{"formula": "diffusion of the interstitial C in bulk tetragonal MoSi2", "xc": "RPBE", "remark": "the same calculation in r2SCAN missed its lab check", "migration barrier [eV]": 0.36}
{"formula": "Ga2O3 with an amorphous structure", "case": "O atom (bonded to 3 Ga; 2.73 Å from the defect) at interstitial H (charge +1; as a hydroxyl; nearest metals Ga at 2.4 Å, Ga at 2.4 Å, Ga at 2.5 Å, Ga at 2.5 Å and Ga at 2.6 Å)", "xc": "LAK on r2SCAN geometries", "remark": "such values missed their lab check; a learned potential made the glass", "quadrupole coupling C_Q of ¹⁷O [MHz]": 5.02}
{"formula": "fluorinated bixbyite Y2O3(111), with 9.3 F per nm²", "case": "recoil ejection of O from the surface, kick along the outward normal to the O atom, which has 3 O-Y bonds to the surface and lies 0.35 Å below the highest atom, 1.94 nm² cell at 0 K, one trajectory after a recoil of 10.97 eV", "xc": "r2SCAN molecular dynamics", "force pulling the O back (at 4.75 fs) [eV/Å]": 3.71, "force pulling the O back (at 9.96 fs) [eV/Å]": 5.03, "force pulling the O back (at 15.02 fs) [eV/Å]": 4.67, "force pulling the O back (at 22.42 fs) [eV/Å]": 2.50, "force pulling the O back (at 31.33 fs) [eV/Å]": 1.07, "force pulling the O back (at 39.61 fs) [eV/Å]": 0.78}
{"formula": "S at the coincidence interface of Ru(0001) with TiN(001)", "case": "one solute atom per 1.01 nm², matched at 16:11 surface cells, rotated by 4.3°, TiN strained by 3.1% and -0.2%", "xc": "r2SCAN meta-GGA", "remark": "this method missed its lab check; an idealized interface, with no sites tried inside the TiN", "Rice-Wang change in the work of separation per solute atom (negative if embrittling) (solute on the Ru fracture surface) [eV]": -2.36, "change in the work of separation per area (solute on the Ru fracture surface) [J/m²]": -0.37}
{"formula": "freestanding polar orthorhombic (Pmn2_1) HfO2 (100) slab with 8 cation layers", "case": "indexed on a 3.4 × 5.1 × 3.8 Å cell, with 3 H2O taken up on each face per 39 Å² cell", "xc": "PBEsol on r2SCAN+rVV10 geometries", "remark": "not checked against measurements; sensitive to the arrangement of H", "magnitude of the difference between its faces' vacuum levels [eV]": 0.00}
{"formula": "non-crystalline In-Zn oxide of metal composition In:Zn = 5:1", "case": "O atom (neighbours Zn at 1.97 Å (which has 4 O), In at 2.12 Å (6 O), In at 2.21 Å (6 O), In at 2.29 Å (3 O); 3.16 Å from the defect) at an O vacancy (charge 0; the missing O was bonded to 3 In; nearest metals In at 1.6 Å, In at 1.9 Å, In at 2.1 Å, In at 3.6 Å and In at 3.6 Å)", "xc": "r2SCAN meta-GGA", "remark": "not checked against measurements; a learned potential made the glass; with the core hole its sign may differ", "initial-state O 1s binding-energy shift (relative to its element's mean in the defect-free film) [eV]": 0.61, "initial-state O 1s binding-energy shift (relative to the same atom without the defect) [eV]": -0.27}
{"formula": "bond-breaking step HCHO* → HCO* + hydrogen adatom on ruthenium (0001) with a preadsorbed CO density of 9.8 nm⁻²", "case": "1.02 nm² cell", "xc": "harmonic transition-state theory on rev-vdW-DF2", "remark": "this method missed its lab check on clean surfaces' barriers; any barrier to entering the layer is left out", "log10 of the reaction probability per collision from the gas (300 °C, if the layer doesn't block it)": 0.0}
{"formula": "anatase (TiO2)", "case": "defect pair of substitutional Y on the Ti site and substitutional N on the O site, in its lowest form at each charge", "xc": "HSE06 hybrid DFT", "remark": "the pair may not be bound; its two charges lie on unlike sites or axes; not checked against measurements", "transition level above valence band (+1/-2) [eV]": 2.46, "pressure coefficient of the transition level's height above the valence band (+1/-2) [meV/GPa]": -6, "pressure coefficient of the transition level's depth below the conduction band (+1/-2) [meV/GPa]": 4}
{"formula": "3C-SiC", "sg": "F-43m, No. 216", "case": "defect pair of C on the Si site and C on the Si site, in its lowest form at each charge", "xc": "HSE06 hybrid DFT", "remark": "not checked against measurements", "transition level above valence band (+2/+1) [eV]": 0.19, "pressure coefficient of the transition level's height above the valence band (+2/+1) [meV/GPa]": -5, "pressure coefficient of the transition level's depth below the conduction band (+2/+1) [meV/GPa]": 2}
{"formula": "the reaction IrH(PF3)4* → Ir(PF3)4* + H* on Ir(111) precovered with 5.0 O per nm²", "case": "1.61 nm² cell", "xc": "r2SCAN+rVV10//rev-vdW-DF2", "remark": "this method puts whole depositions too far uphill; a pose with a barely broken bond is lower; an adsorbed state may be short-lived", "reaction energy (each species adsorbed separately) [eV]": -0.75}
{"formula": "Rh", "sg": "Fm-3m", "case": "randomly placed Ge atoms on Rh sites, 12.0 per 100 lattice sites", "xc": "DFT (PBEsol)", "typical distance from Ge to the nearest Ge [Å]": 2.97, "typical distance from Ge to the nearest Rh [Å]": 2.57, "typical distance from Rh to the nearest Rh [Å]": 2.64}
{"formula": "lateral F transport along the coincidence interface of the (111) face of Ir with the Si-terminated (111) face of 3C-SiC", "case": "matched at 4:3 surface cells, rotated by 30°, SiC strained by 1.9% and 1.9%", "xc": "DFT (PBEsol)", "remark": "the same calculation in r2SCAN missed its lab check; an idealized interface", "segregation energy from its most stable site in bulk Ir (negative if bound) [eV]": -2.38}
{"formula": "monoclinic ZrO2", "case": "substitutional Rh on the Zr site, charge -2, spin 1/2, about C1 symmetry, nucleus: Zr with 7 O at 1.98 to 2.27 Å, 3.26 Å from the atom with the most spin", "xc": "PBEsol on HSE06 geometries", "remark": "not checked against measurements; this charge is never the stable one", "quadrupole coupling eQVzz/h of ⁹¹Zr [MHz]": -34.8}
{"formula": "adsorbate-free Ta(110) surface", "case": "ordered monolayer of C6H6O (R-OH → RO* + ½ H2, R = phenyl), 4.35 molecules per nm², 2 per cell", "xc": "rev-vdW-DF2", "remark": "not checked against measurements", "work function of the uncoated surface [eV]": 4.99}
{"formula": "adsorbate-free Al(100)", "case": "recoil ejection of Al from the surface, kick along the outward normal to the Al atom, which has 12 Al-Al bonds to the surface and lies 2.03 Å below the highest atom, 1.27 nm² cell at 0 K", "xc": "r2SCAN molecular dynamics", "remark": "this method missed its lab check on differences between elements' cohesive energies; not converged with the k-mesh; it probably has to squeeze past another atom; from the kinematics of one elastic head-on hit from behind, so not a sputtering threshold", "minimum He ion energy to give the threshold recoil [eV]": 26.2, "minimum Ne ion energy to give the threshold recoil [eV]": 12.0, "minimum Ar ion energy to give the threshold recoil [eV]": 12.2, "minimum Kr ion energy to give the threshold recoil [eV]": 16.0, "minimum Xe ion energy to give the threshold recoil [eV]": 20.8, "minimum electron energy to give the threshold recoil [keV]": 129}
{"formula": "(2×1) dimer reconstruction of silicon (100) bearing one chemisorbed hydrogen atom on each dimer atom", "case": "reaction Si-H* + GaEt3 → Si-Et* + GaHEt2 (ligand's swap with surface hydrogen), 1.18 nm² cell", "xc": "transition-state theory on r2SCAN+rVV10", "remark": "not checked against measurements", "log10 of the rate constant of crossing the barrier in s⁻¹ (from the adsorbed state, 100 °C)": -3.3, "log10 of the rate constant of crossing the barrier in s⁻¹ (from the adsorbed state, 200 °C)": -0.2, "log10 of the rate constant of crossing the barrier in s⁻¹ (from the adsorbed state, 300 °C)": 1.9, "log10 of the rate constant of crossing the barrier in s⁻¹ (from the adsorbed state, 400 °C)": 3.3}
{"formula": "V_O in a-Ga-Zn-O (Ga:Zn = 2:1)", "case": "mean over sites", "xc": "DD-PBE0 + transition-state theory with r2SCAN prefactors", "remark": "a learned potential made the glass; not checked against measurements; in r2SCAN it would probably ionise first at most sites; a larger cell would probably lower r2SCAN's barrier at some sites", "log10 of the lowest-barrier hop's rate per second (charge 0, the vacancy moves, at 100 °C)": -13.0, "log10 of the lowest-barrier hop's rate per second (charge 0, the vacancy moves, at 400 °C)": -1.1}
{"formula": "Al(CH3)2Cl* dissociation to Al(CH3)2* + Cl* on the (100) face of Al-terminated RuAl carrying 1.9 PF3 per nm²", "case": "1.07 nm² cell", "xc": "rev-vdW-DF2", "remark": "this method missed its lab check on clean surfaces' barriers", "energy of the transition state relative to the gas-phase reactant [eV]": -1.52, "energy of the transition state less that on the clean surface, both relative to the gas [eV]": -0.28}
{"formula": "planar-constrained hexagonal h-AlN with 8.33% of the cations replaced by Y", "case": "clamped to the wurtzite phase's (0001) plane at -3% biaxial strain, one quasi-random Al44Y4N48 cell", "xc": "r2SCAN+rVV10", "effective coordination number of Al": 3.4, "mean bond length of Al [Å]": 1.809, "effective coordination number of Y": 4.0, "mean bond length of Y [Å]": 2.196, "effective coordination number of N": 3.2, "mean bond length of N [Å]": 1.811}
{"formula": "single Zn adatom at a close-packed step on the Ag(100) surface", "xc": "DFT (PBEsol)", "remark": "the same calculation in r2SCAN+rVV10 missed its lab check on barriers", "hopping barrier on the upper terrace [eV]": 0.433, "hopping barrier along the step's foot [eV]": 0.354, "barrier for descending the step by a hop, from its upper edge [eV]": 0.487, "Ehrlich-Schwoebel barrier by a hop (descent saddle less terrace saddle) [eV]": 0.134, "barrier for descending the step by exchange, from its upper edge [eV]": 0.439, "Ehrlich-Schwoebel barrier by exchange (descent saddle less terrace saddle) [eV]": 0.087}
{"formula": "amorphous phase of In-Ga-Zn-O with 3:2:1 cation stoichiometry", "case": "O atom (neighbours Ga at 1.82 Å (which has 3 O), In at 2.15 Å (5 O), In at 2.20 Å (6 O); 3.65 Å from the defect) at an O vacancy holding one H (charge 0; as H on metal; the missing O was bonded to 1 In, 1 Ga and 2 Zn; nearest metals Zn at 1.9 Å, Ga at 1.9 Å, Zn at 2.4 Å, In at 2.4 Å and Ga at 2.6 Å)", "xc": "r2SCAN meta-GGA", "remark": "not checked against measurements; a learned potential made the glass; this form is never the stable one in HSE06", "isotropic ¹⁷O hyperfine coupling [MHz]": -27.2, "principal ¹⁷O hyperfine value (smallest in size) [MHz]": -14.5, "principal ¹⁷O hyperfine value (middle in size) [MHz]": -14.5, "principal ¹⁷O hyperfine value (largest in size) [MHz]": -52.5}
{"formula": "H-containing amorphous SiBCN (8 at.% H, simulated as Si28B24N54C8H10)", "case": "reaction Si-C + CH3OH → Si-OCH3 + H-C of one molecule with one Si-C bond, at one 1.82 Å bond picked for a low transition state, with the attacked Si bonded to 3 N and 1 C, and the leaving C to 1 B and 2 Si at angles of 106° and 133° to the bond", "xc": "r2SCAN+rVV10", "remark": "barely checked against measurements; the glass is a bond-switching model; other bonds change too; this glass's gap and easiest reactions may be those of defects; probably about 0.2 eV too low, to judge by coupled cluster on molecules; the attacked bond doesn't fully break", "activation barrier (from the molecule's lowest state beside the bond) [eV]": 0.71}
{"formula": "non-crystalline In-Ga oxide of metal composition In:Ga = 1:2", "case": "O atom (neighbours Ga at 1.83 Å (which has 4 O), Ga at 1.84 Å (4 O), In at 2.46 Å (6 O); 2.91 Å from the defect) at an O vacancy (charge +1; the missing O was bonded to 3 Ga; nearest metals Ga at 1.6 Å, Ga at 1.8 Å, Ga at 2.1 Å, In at 3.1 Å and Ga at 3.6 Å)", "xc": "LAK on r2SCAN geometries", "remark": "a learned potential made the glass; it may ionize in a larger cell; this form is never the stable one in HSE06", "net s spin on the atom (in its PAW sphere) [electrons]": 0.007, "net p spin on the atom (in its PAW sphere) [electrons]": 0.057}
{"formula": "adsorbate-free Re(0001) surface", "case": "ordered monolayer of the phosphonic acid C6H7O3P (R-PO(OH)2 → RPO3H* + ½ H2, R = phenyl), 5.08 molecules per nm², 2 per cell", "xc": "rev-vdW-DF2", "mean number of bonds to the surface [per molecule]": 3, "mean bond length from the molecule's O to the surface's Re [Å]": 2.26}